Simulation summary

When an O atom (in O4Ru; bonded to Ru, and to C of the surface) of reacted RuO4 (turned into CH3O4Ru (with CH3 from the slab, on Si)) on amorphous SiO2 with 2.1 OSiMe3 and 2.1 OH per nm² (coverage = 0.69/nm2) is calculated with PBEsol ΔSCF on r²SCAN+rVV10 geometries (remark: not checked against measurements; one small patch, and a learned potential made the glass; the surface is metastable, as it has a lower form; other products may be lower), the O 1s core-level shift with respect to Ru-bound O in gaseous RuO4 is -2.33 eV.
When the gas-phase dissociative ionization e⁻ + SiHMeCl → SiHCl⁺ + CH3 + 2 e⁻ is calculated with PBE0-D3(BJ)//ωB97X-D3(BJ) (remark: not checked against measurements), the 0 K thermochemical threshold energy is 11.60 eV.
When gaseous MoO2(NMe2)2 is calculated with PBE0-D3(BJ), the dipole moment is 4.70 D, the E(HOMO) is -6.52 eV, the calculated ε_LUMO − ε_HOMO is 5.05 eV, the vibrational zero-point energy is 447.7 kJ/mol, the entropy at 298 K and standard pressure is 458 J/(mol K) and the harmonic frequency of the strongest IR band is 1003 cm⁻¹.
When an O atom (bonded to 1 In and 2 Ga; 3.26 Å from the defect) at interstitial H (charge -1; as H on metal; nearest metals In at 1.7 Å, In at 3.1 Å, In at 3.2 Å, Ga at 3.4 Å and Ga at 3.5 Å) in amorphous multicomponent oxide with In, Ga and Zn cations in a mole ratio of 2:2:1 is calculated with DFT (r2SCAN) (remark: not checked against measurements; a learned potential made the glass; usually not the lowest form at this charge; includes a lasting rearrangement of the glass; without the cell's charged background, about 0.2 eV higher per unit of positive charge; with the core hole its sign may differ), the O 1s XPS binding energy shift (initial-state approximation) referenced to the mean of all O sites in the defect-free film is 0.15 eV and the initial-state oxygen 1s core-electron binding energy minus that of the same atom without the defect is -0.01 eV.
When the reaction Ir(MeCp)(chd)* → Ir(cyclo[C(CH2)CHCHCHCH])(chd)* + H* on Ir(111) precovered with 7.4 O per nm² (1.61 nm² cell, chd: 1,3-cyclohexadiene) is calculated with rev-vdW-DF2 (remark: this method missed its lab check on clean surfaces' barriers; an adsorbed state may be short-lived; the barrier may be too high, as the path starts above the reactants' lowest state), the energy barrier for the surface reaction from the adsorbed initial state is 1.14 eV.
We ran r²SCAN + T-matrix on an Au-on-Ga substitution (AuGa) in ZB GaAs (charge state -2) (remark: not checked against measurements; the defect's scattering is probably a little low; a weak resonance can come from the cell's size) and found that its phonon frequency at the scattering resonance is 1.2 THz.
We ran DFT (r2SCAN) on an O atom (bonded to 2 In and 2 Zn; 3.65 Å from the defect) at an O vacancy (charge 0; the missing O was bonded to 3 In and 1 Zn; nearest metals In at 1.8 Å, Zn at 1.8 Å, In at 2.2 Å, In at 2.9 Å and Zn at 3.7 Å) in amorphous multicomponent oxide with In, Ga and Zn cations in a mole ratio of 1:1:2 (remark: such values missed their lab check; a learned potential made the glass) and found that its electric quadrupole coupling constant C_Q of the O-17 nucleus is -3.05 MHz and its quadrupolar asymmetry parameter ηQ is 0.38.
We ran DFT (r2SCAN) on an O atom (bonded to 1 In and 2 Ga; 3.50 Å from the defect) at interstitial H (charge -1; as H on metal; nearest metals Ga at 1.7 Å, Ga at 1.8 Å, Ga at 2.3 Å, Ga at 2.8 Å and In at 3.3 Å) in amorphous ternary oxide containing indium and gallium in a mole ratio of 1 to 5 (remark: such values missed their lab check; a learned potential made the glass; usually not the lowest form at this charge) and found that its electric quadrupole coupling constant C_Q of the O-17 nucleus is 5.57 MHz and its quadrupolar asymmetry parameter ηQ is 0.24.
When one CO molecule in amorphous phosphosilicate with a 1:8 phosphorus-to-silicon atom ratio (represented by Si32P4O74) (bottleneck geometry for a single cell: centre to nearest atom of the empty glass 2.13 Å, ring composition 9 Si, 1 P and 10 O, shortest guest–glass separation C···O 2.47 Å) is calculated with PBE0-D3(BJ) on r²SCAN+rVV10 geometries (remark: not checked against measurements; the glass is a bond-switching model), the ETS − E_gas for permeation (TS: highest point of the easiest path through the glass, gas: free-gas reference state) is 0.72 eV and the activation energy for diffusion, from the most stable site to the top of the easiest path through the glass is 0.96 eV.
When S substituting for Al at the metastable form of the coincidence interface of Al-terminated θ-CuAl2(001) with Ta-terminated WC-type TaN(0001) (one solute per 1.08 nm² of interface, lattice-matched at 3:15 surface cells with a 15° twist, mismatch strain of 0.1% and -3.7% taken up by TaN) is calculated with DFT (PBEsol) (remark: the same calculation in r2SCAN missed its lab check; an idealized interface, with no sites tried inside the TaN; the clean interface may be only metastable; the fracture surfaces are metastable; the conductor would break within itself first), the Rice-Wang change in work of separation per solute atom, solute on the TaN fracture surface (negative if embrittling) is -3.51 eV.
We ran transition-state theory on optB88-vdW//r²SCAN+rVV10 on the reaction PH2(tBu) → PH(tBu)* + H* (PH2(tBu) = (tert-butyl)phosphine) on amorphous Al2O3 with 7.2 OH per 100 Å² of surface (1.11 nm² supercell, gas pressure 10 Pa) (remark: r2SCAN+rVV10 missed its lab check on sticking probabilities; one patch of a glass that a learned potential made; the slab has a lower form; with estimated vibrations) and found that its log10(k/s⁻¹) from the adsorbed state at 250 °C is -9.9.
We ran ωB97X-D3(BJ) on gaseous Nb(NtBu)H2⁻ (triplet, anion of: (tert-butylimido)dihydridoniobium) and found that its zero-point energy EZP is 3.667 eV.
When the reaction CF3CH2CF3(g) + e⁻ → CF3CH2(g) + CF3⁻(g) (parent molecule: 1,1,1,3,3,3-hexafluoropropane) is calculated with CCSD(T)//ωB97X-D3(BJ) (remark: not checked against measurements), the 0 K thermochemical threshold energy is 2.45 eV.
We ran r²SCAN on r²SCAN+rVV10 geometries on a surface O atom (bonded to 2 Si; accepting an H bond from O; 0.9 Å below the adsorbate-free surface's top heavy atom) beside reacted XeF2 (split into Xe (with no bond to the surface) and 2 × F (on Si)) on Si(100)-(2×1) with every dimer capped by one OH and one H, the OH groups aligned on one side of the row (coverage = 0.85/nm2) (remark: other products may be lower) and found that its Bader atomic charge q(O) in the electronic ground state is -1.63 e and its Bader charge on O in the core-hole state, including the charge of the hole is -0.95 e.
We ran PBEsol on rescaled r²SCAN geometries on a free-standing 0.46 nm diameter [100] nanowire of RhSi [P213] (6 atoms per repeat, as Rh3Si3) (remark: not checked against measurements; partly reconstructed from the ideal cut) and found that its E − E_bulk per atom at 0 K is 1.451 eV/atom and its effective surface energy γ_eff at 0 K (excess energy per nominal area) is 2.08 J m⁻².
We ran ωB97M-V//PBE0-D3(BJ) on the gas-phase reaction OsCp2 + HF → OsCpF + CpH (remark: not checked against measurements; the saddle lies below the separated products; the barrier from the reactants' complex may be much higher) and found that its ΔH^‡ at 298 K for one step, referenced to isolated reactants is 200.1 kJ/mol, its GTS − ΣG(separated reactants) at 298 K and 1 bar, one step is 235 kJ/mol, its GTS − ΣG(separated reactants) at 500 K and 1 bar, one step is 259 kJ/mol and its GTS − ΣG(separated reactants) at 700 K and 1 bar, one step is 283 kJ/mol.
We ran HSE06 at r²SCAN's lattice on a N self-interstitial (N_i) in wurtzite GaN [P6_3mc, No. 186] (charge +1, Cs symmetry, local vibrational mode: the highest of 2, mainly a stretch of N-N) and found that its harmonic frequency is 1582 cm⁻¹.
When SiBr2I2 on Si-terminated Mo3Si(110) is calculated with detailed balance with unit sticking on optB88-vdW//rev-vdW-DF2 (remark: the same calculation in rev-vdW-DF2 missed its lab check on binding energies), the log10 of the thermal desorption rate constant k_des in s⁻¹ at 200 °C is -6.7, the log10 of the thermal desorption rate constant k_des in s⁻¹ at 300 °C is -2.5 and the log10 of the thermal desorption rate constant k_des in s⁻¹ at 400 °C is 0.4.
We ran PW6B95-D3(BJ)//ωB97X-D3(BJ) on the gas-phase oxidative addition Rh(EtCp) + SiH2Cl2 → Rh(SiH2Cl)(EtCp)Cl (remark: the same calculation in ωB97M-V missed its lab check on transition metals' reaction enthalpies) and found that its enthalpy of reaction at 298 K is -178.0 kJ/mol.
We ran HSE06+rVV10 on r²SCAN+rVV10 geometries on Ti adatom on freestanding 1H-MoS2 (monolayer, ε = 6% biaxial tension) with one S vacancy on each side, nearest to each other (remark: not checked against measurements; the saddle is unconfirmed; assumes that the spin changes freely; leaving the opening costs more) and found that its out-of-plane migration barrier through the layer from the landing site is 1.12 eV.
We ran DD-RSH-CAM on Zr on Hf's site in HfSiO4 [I41/amd] (remark: this charge state isn't settled) and found that its closest zirconium–oxygen distance, charge state +2 is 2.02 Å, its Δr(Zr) from the lattice site, q = +2 is 0.23 Å, its closest zirconium–oxygen distance, charge state +1 is 2.08 Å, its Δr(Zr) from the lattice site, q = +1 is 0.10 Å, its closest zirconium–oxygen distance, charge state 0 is 2.13 Å and its Δr(Zr) from the lattice site, q = 0 is 0.00 Å.
When InP:Si (F-43m, [Si] = 1.2×10²¹ cm⁻³, 6.25% of the P sublattice) (periodically repeated neutral impurity, at the pure host's r2SCAN+rVV10 lattice constants, SOC not included) is calculated with HSE06 on r²SCAN geometries (remark: not checked against measurements), the Bloch character of the unfolded band at the Fermi energy is 68 %, the Si contribution to the band at the Fermi level is 11 % and the band weight on replaced host atom (undoped, at FS) is 4.6 %.
We ran r²SCAN+rVV10 on the reaction Cu(OCH3)2* → Cu vacancy + Cu(OCH3)2(g) at a top Cu atom (originally bonded to 4 Cl) on (001)-oriented CuCl2 surface (cell area 1.67 nm²) (remark: not checked against measurements; a lower magnetic state may exist; a state may be metastable) and found that its E_des(etch product) is 4.17 eV.
When the gas-phase reaction Al(CH3CH(CH2)CH3)3 → Al(CH3CH(CH2)CH3)2(CH3CHCH2) + CH3 is calculated with a collision-limit estimate on CCSD(T)//PBE0-D3(BJ) with Lindemann falloff (remark: not checked against measurements), the log₁₀ kub (s⁻¹), upper bound at T = 300 °C and p(N2) = 100 Pa is -9.6.
When an Ag-on-Hf substitution (AgHf) in baddeleyite-type HfO2 is calculated with r²SCAN with HSE06 band edges, the no-phonon line energy for hole trapping by the defect in charge state -3 is 3.04 eV, the relaxation energy for hole capture in charge state -3 is 0.92 eV, the ⟨ħω⟩ (h⁺ capture, initial q = -3) is 53 meV, the classical barrier height Eb for nonradiative h⁺ capture at q = -3 is 1.21 eV and the PL band width W(300 K) for hole capture by the -3 state is 0.59 eV.
We ran r²SCAN+rVV10 on a freestanding ZrO2 membrane with (010) faces and 6 cation layers, derived from the monoclinic P21/c polymorph (H2O uptake: 1 per 27 Å² per face) (remark: not checked against measurements; sensitive to the arrangement of H) and found that its mean bond distance from O to its 2 nearest-neighbor cations at the surface where the vacuum level is higher is 2.01 Å, its ⟨q_Bader⟩ of O bound to 2 cations at the higher-E_vac surface is -1.25 e, its mean bond distance from O to its 3 nearest-neighbor cations at the surface where the vacuum level is higher is 2.16 Å, its ⟨q_Bader⟩ of O bound to 3 cations at the higher-E_vac surface is -1.33 e, its mean bond distance of OH bridging 2 cations on the side with the higher vacuum level is 2.16 Å and its average partial charge (Bader) on OH attached to 2 cations on the face where the vacuum level is higher is -0.68 e.
We ran r²SCAN-D4//ωB97X-D3(BJ) on the gas-phase dissociative ionization e⁻ + RuCp(SiH3)(CO)2 → RuCp(SiH3)(CO)⁺ + CO + 2 e⁻ (remark: not checked against measurements) and found that its 0 K thermochemical threshold energy is 9.40 eV.
We ran B2GP-PLYP-D3(BJ)//ωB97X-D3(BJ) on the electron-attachment-induced fragmentation of vapor-phase BOF into BO⁻ and neutral F (remark: not checked against measurements) and found that its 0 K thermochemical threshold energy is 4.41 eV.
When TaF5 adsorbed on hydroxylated anatase TiO2(001), with 4.7 terminal OH per nm² (coverage 0.78 per nm², intact) is calculated with RPBE-D3//r²SCAN+rVV10 (remark: not checked against measurements; partly dissociated, with a bond stretched by over 18%; the real surface's reconstruction is left out; counts from the monomer, though the vapour can be largely dimers; a bond of the surface opens), the binding energy to the surface (negative if bound) is -1.34 eV.
When K2Cu5Te5 [Cmcm] (r2SCAN structure, axes a < b < c) is calculated with DFT (r2SCAN) (remark: without dispersion, so weakly bound layers or chains may lie too far apart), the G/A (ballistic) across (001) is 0.0573 ×10¹⁵ S/m², the G/A (ballistic) across (100) is 0.277 ×10¹⁵ S/m², the G/A (ballistic) across (010) is 0.0180 ×10¹⁵ S/m², the G/A (ballistic) across (110) is 0.269 ×10¹⁵ S/m², the G/A (ballistic) across (101) is 0.272 ×10¹⁵ S/m² and the G/A (ballistic) across (011) is 0.0404 ×10¹⁵ S/m².
We ran DFT (PBEsol) on S substituting for Co at the coincidence interface of Si-terminated CoSi2(111) with bcc Ta(110) (one solute atom per 1.22 nm², matched at 5:8 surface cells, rotated by 24.7°, Ta strained by 0.5% and -1.5%) (remark: the same calculation in r2SCAN missed its lab check; an idealized interface, with no sites tried inside the Ta; the conductor would break within itself first) and found that its Rice-Wang change in work of separation per solute atom, solute on the CoSi2 fracture surface (negative if embrittling) is -1.67 eV.
When a vacancy of La in hexagonal La2O3 [P-3m1] (charge -2, spin 1/2, about Cs symmetry, nucleus: La with 7 O at 2.33 to 2.78 Å, 2.78 Å from the atom with the most spin) is calculated with r²SCAN on HSE06 geometries (remark: this charge is never the stable one; the state is in doubt), the net spin within the atom's Voronoi cell is -0.001 electrons.